With ωB97M-V//r²SCAN+rVV10, we obtain for the ligand transfer O* + TiF4 → O-TiF3* + F*, which hands F to a top Hf atom (originally bonded to 5 O) on bare amorphous HfO2 (1.19 nm² cell) (remark: not checked against measurements; a ligand has nearly transferred in the adsorbed state; one patch of a glass that a learned potential made) an adsorption energy before reaction (negative if bound) of -3.33 eV.
Calculations on the reaction O-H* + SiMe3(NC4H8) → O-SiMe2(NC4H8)* + CH4 (first ligand exchange) on amorphous SiO<sub>2</sub> with a surface OH concentration of 4.1 per nm² (1.45 nm² surface cell) with RPBE//r²SCAN+rVV10 (remark: not checked against measurements; one patch of a glass that a learned potential made; the reference surface relaxed to a lower form) yield an adsorption energy before reaction (negative if bound) of -0.12 eV, a reaction energy (from the separated reactants to the separated products) of -1.22 eV, a reaction energy (from the separated reactants to the separated products, at the best site found) of -1.23 eV, a reaction energy (from the separated reactants to the adsorbed products, before desorption) of -1.04 eV and a desorption energy of the gaseous product of -0.17 eV.
With RPBE//r²SCAN+rVV10, we obtain for the reaction GeH3C4H9(g) → GeH2C4H9* + H* (dissociative adsorption) at two bonded surface atoms (bare Ge and bare Ge) on otherwise H-covered Ge(110) (1.36 nm² cell) (remark: not checked against measurements) an adsorption energy before reaction (negative if bound) of 0.25 eV and a reaction energy (from the separated reactants to the product) of -0.71 eV.
Calculations on the ligand transfer F* + AlH(CH3)2 → H* + AlF(CH3)2, which hands H to the added Al atom (originally bonded to 5 F) on (01-12) face of α-AlF<sub>3</sub> after addition of one AlF<sub>3</sub> formula unit (1.92 nm² surface cell) with rev-vdW-DF2//r²SCAN+rVV10 (remark: not checked against measurements) yield an adsorption energy before reaction (negative if bound) of -2.23 eV and a reaction energy (from the separated reactants to the separated products) of -0.28 eV.
Calculations on the reaction GeH3CH3(g) → GeH2CH3* + H* (dissociative adsorption) at two bonded surface atoms (bare Si and bare Si) on Si(110) surface with all other surface sites capped by H (1.25 nm² surface cell) with HSE06-D3(BJ)//r²SCAN+rVV10 with a CCSD(T) cluster correction (remark: not checked against measurements) yield an adsorption energy before reaction (negative if bound) of -0.52 eV and a reaction energy (from the separated reactants to the product) of -2.49 eV.
With rev-vdW-DF2//r²SCAN+rVV10, we obtain for the etch step *Ga + *OH + HF(g) → *Ga-F + H2O(g) (HF turning OH into H2O, with its F going to Ga) on amorphous InGaZnO<sub>4</sub> (6.9 OH/nm²) (1.16 nm² surface cell) (remark: not checked against measurements; one patch of a glass that a learned potential made; the surface is metastable, as it has a lower form) an adsorption energy before reaction (negative if bound) of -0.79 eV, a reaction energy (from the separated reactants to the separated products) of -0.36 eV, a reaction energy (from the separated reactants to the separated products, at the best site found) of -0.35 eV, a reaction energy (from the separated reactants to the adsorbed products, before desorption) of -0.97 eV and a desorption energy of the gaseous product of 0.61 eV.
Calculations on the reaction AsH3(g) + Cl* → AsH2* + HCl(g) (exchange with a surface group; the molecule's H atom bonds to the surface group's Cl atom, and the rest of the molecule stays on the surface) at a surface In atom on otherwise clean mixed-dimer InP(001)-(2×4) surface (adjacent P-H group, surface supercell of 2.77 nm²) with rev-vdW-DF2//r²SCAN+rVV10 (remark: not checked against measurements) yield an adsorption energy before reaction (negative if bound) of -0.41 eV, a reaction energy (from the separated reactants to the separated products) of 0.65 eV, a reaction energy (from the separated reactants to the adsorbed products, before desorption) of 0.36 eV and a desorption energy of the gaseous product of 0.29 eV.
With rev-vdW-DF2//r²SCAN+rVV10, we obtain for the reaction Ga(C2H5)3(g) → Ga(C2H5)2* + C2H5* (dissociative adsorption; Ga(C2H5)2 goes to the N atom and C2H5 to the Al atom) at two bonded surface atoms (bare Al and bare N) on clean AlN (10-10) facet (1.23 nm² surface cell) (remark: not checked against measurements) an adsorption energy before reaction (negative if bound) of -2.22 eV and a reaction energy (from the separated reactants to the product) of -2.58 eV.
Calculations on the reaction N-SiH(NMe2)2* + NH3 → N-SiH(NH2)(NMe2)* + HNMe2 (co-reactant's ligand exchange; following N-H* + SiH(NMe2)3 → N-SiH(NMe2)2* + HNMe2; the grafted Si is bonded to one NH of the surface) on β-Si3N4(0001) with 6.0 NH2 and 6.0 NH per nm² (1.50 nm² cell) with rev-vdW-DF2//r²SCAN+rVV10 (remark: not checked against measurements) yield an adsorption energy before reaction (negative if bound) of -0.36 eV, a reaction energy (from the separated reactants to the separated products) of 0.14 eV, a reaction energy (from the separated reactants to the separated products, at the best site found) of 0.07 eV, a reaction energy (from the separated reactants to the adsorbed products, before desorption) of -0.16 eV and a desorption energy of the gaseous product of 0.31 eV.
Calculations on the reaction O-TiCl3* + H2O → O-TiCl2(OH)* + HCl (co-reactant's ligand exchange; following O-H* + TiCl4 → O-TiCl3* + HCl; the grafted Ti is bonded to one O and one OH of the surface) on hydroxylated anatase TiO2(001), with 4.7 terminal OH per nm² (1.28 nm² cell) with RPBE//r²SCAN+rVV10 (remark: not checked against measurements) yield an adsorption energy before reaction (negative if bound) of -0.30 eV.
Calculations on the ligand transfer F* + Al(CH3)3 → CH3* + AlF(CH3)2, which hands CH3 to a top Li atom (originally bonded to 5 F) on LiF(100) (1.18 nm² surface cell) with HSE06-D3(BJ)//r²SCAN+rVV10 (remark: not checked against measurements) yield an adsorption energy before reaction (negative if bound) of -1.41 eV.
Calculations on the reaction CH3(g) + H* → CH4(g) (abstraction by a radical) at a surface P atom on H-covered In0.5Ga0.5P(001)-2×2 (one H on each dimer, 1.28 nm² cell) with HSE06-D3(BJ)//r²SCAN+rVV10 (remark: not checked against measurements; one random arrangement of the alloy) yield an adsorption energy before reaction (negative if bound) of -0.15 eV, a reaction energy (from the separated reactants to the separated products) of -1.37 eV, a reaction energy (from the separated reactants to the adsorbed products, before desorption) of -1.57 eV and a desorption energy of the gaseous product of 0.20 eV.
Calculations on the reaction N2H4 → NHNH2* + H* (dissociative adsorption) on adsorbate-free Rh(111) (0.99 nm² surface cell) with RPBE//r²SCAN+rVV10 (remark: not checked against measurements; its electronic state is in doubt; r2SCAN+rVV10's magnetism here may be an artefact) yield an adsorption energy before reaction (negative if bound) of -0.58 eV, a reaction energy (from the separated reactants to the product) of -0.48 eV and a reaction energy (from the separated reactants to the product, at the best site found) of -0.83 eV.
Calculations on the ligand transfer F* + HCOOH → HCOO* + HF, which hands HCOO to a top Al atom (originally bonded to 3 O and 3 F) on surface-fluorinated α-Al<sub>2</sub>O<sub>3</sub>(0001), 15.3 F nm⁻² (1.37 nm² surface cell) with ωB97M-V//r²SCAN+rVV10 (remark: not checked against measurements) yield an adsorption energy before reaction (negative if bound) of -0.27 eV.
Calculations on the reaction O-H* + TiCl4 → O-TiCl3* + HCl (first ligand exchange) on amorphous Ta<sub>2</sub>O<sub>5</sub> with a surface OH concentration of 4.7 per nm² (1.27 nm² surface cell) with RPBE//r²SCAN+rVV10 (remark: not checked against measurements; one patch of a glass that a learned potential made) yield an adsorption energy before reaction (negative if bound) of 0.11 eV, a reaction energy (from the separated reactants to the separated products) of -0.19 eV, a reaction energy (from the separated reactants to the separated products, at the best site found) of 0.25 eV, a reaction energy (from the separated reactants to the adsorbed products, before desorption) of -0.25 eV and a desorption energy of the gaseous product of 0.06 eV.
Calculations on the reaction GeH4(g) + H* → GeH3* + H2(g) (exchange with a surface group; the molecule's Ge atom gives one of its own H atoms to the leaving group, and takes the surface's) at a surface Si atom on H/Si(001)-(2×1) with one subsurface C atom under the active site (2.36 nm² surface cell) with RPBE//r²SCAN+rVV10 (remark: not checked against measurements) yield an adsorption energy before reaction (negative if bound) of 0.19 eV, a reaction energy (from the separated reactants to the separated products) of 0.04 eV, a reaction energy (from the separated reactants to the adsorbed products, before desorption) of 0.07 eV and a desorption energy of the gaseous product of -0.03 eV.
With rev-vdW-DF2//r²SCAN+rVV10, we obtain for the reaction SiH4(g) → SiH3* + H* (dissociative adsorption; SiH3 goes to the P atom and H to the Ga atom) at two bonded surface atoms (bare Ga and bare P) on clean (110) GaP (1.25 nm² supercell) (remark: not checked against measurements) an adsorption energy before reaction (negative if bound) of -0.35 eV and a reaction energy (from the separated reactants to the product) of -0.82 eV.
Calculations on the reaction H2 → H* + H* (dissociative adsorption) on clean TiN(100) (1.16 nm² surface cell) with RPBE//r²SCAN+rVV10 (remark: not checked against measurements; its electronic state is in doubt) yield an adsorption energy before reaction (negative if bound) of 0.08 eV.
With r²SCAN+rVV10, we obtain for the ligand transfer F* + AlCl(CH3)2 → CH3* + AlFCl(CH3), which hands CH3 to a top Zn atom (originally bonded to 5 F) on ZnF<sub>2</sub>(110) (1.65 nm² surface cell) (remark: not checked against measurements) an adsorption energy before reaction (negative if bound) of -2.24 eV, a reaction energy (from the separated reactants to the separated products) of 0.32 eV, a reaction energy (from the separated reactants to the adsorbed products, before desorption) of -2.21 eV, a desorption energy of the gaseous product of 2.52 eV and a reaction energy (from the separated reactants to the separated products, in the surface's lowest form found) of 0.18 eV.
Calculations on the reaction AsH3(g) → AsH2* + H* (dissociative adsorption; AsH2 goes to the Si atom and H to the Ge atom) at the two atoms of one dimer (bare Si and bare Ge) on bare Si<sub>0.75</sub>Ge<sub>0.25</sub>(001)-2×1 surface, epitaxially strained to silicon (−1.0%) (2.36 nm² surface cell) with HSE06-D3(BJ)//r²SCAN+rVV10 (remark: not checked against measurements; one random arrangement of the alloy) yield an adsorption energy before reaction (negative if bound) of -1.19 eV and a reaction energy (from the separated reactants to the product) of -2.12 eV.
Calculations on the etch step HCl(g) → Cl (on 2 Cu) + H (on 3 Cu) (HCl breaking its H-Cl bond) on bare Cu(110) (1.08 nm² cell) with r²SCAN+rVV10 (remark: not checked against measurements) yield an adsorption energy before reaction (negative if bound) of -0.42 eV and a reaction energy (from the separated reactants to the product) of -1.91 eV.
Calculations on the etch step SF6(g) → F (on 1 Pd) + F (on 3 Pd) + SF4 (on 1 Pd), where the SF4 is held only through its F, with no bond from its S to the surface (SF6 breaking its S-F bond) on clean (111) surface of palladium (1.05 nm² surface cell) with r²SCAN+rVV10 (remark: not checked against measurements; r2SCAN+rVV10's magnetism here may be an artefact) yield an adsorption energy before reaction (negative if bound) of -0.33 eV and a reaction energy (from the separated reactants to the product) of -0.86 eV.
Calculations on the reaction P(SiH3)3(g) + Cl* → P(SiH3)2* + SiH3Cl(g) (exchange with a surface group; the two bonds swap partners) at a surface Ge atom next to Si on Cl-covered Si(001)-2×1 (2.36 nm² surface cell) with rev-vdW-DF2//r²SCAN+rVV10 (remark: not checked against measurements) yield an adsorption energy before reaction (negative if bound) of -0.32 eV, a reaction energy (from the separated reactants to the separated products) of -0.29 eV and a reaction energy (from the separated reactants to the adsorbed products, before desorption) of 0.05 eV.
With HSE06-D3(BJ)//r²SCAN+rVV10, we obtain for the reaction O-Zr(C5H5)(NMe2)2* + H2O → O-Zr(C5H5)(NMe2)(OH)* + HNMe2 (co-reactant's ligand exchange; following O-H* + ZrCp(NMe2)3 → O-Zr(C5H5)(NMe2)2* + HNMe2; the grafted Zr is bonded to two O of the surface) on hydroxylated monoclinic-phase ZrO<sub>2</sub> (-111), bridging OH site density 4.5 per nm² (1.33 nm² surface cell) (remark: not checked against measurements) an adsorption energy before reaction (negative if bound) of -1.15 eV, a reaction energy (from the separated reactants to the separated products) of -1.01 eV and a reaction energy (from the separated reactants to the adsorbed products, before desorption) of -0.15 eV.
With RPBE//r²SCAN+rVV10, we obtain for the reaction SiH2Cl2 → SiH2Cl* + Cl* (dissociative adsorption) on bare Mo(110) (1.12 nm² cell) (remark: not checked against measurements) an adsorption energy before reaction (negative if bound) of -1.64 eV and a reaction energy (from the separated reactants to the product) of -2.50 eV.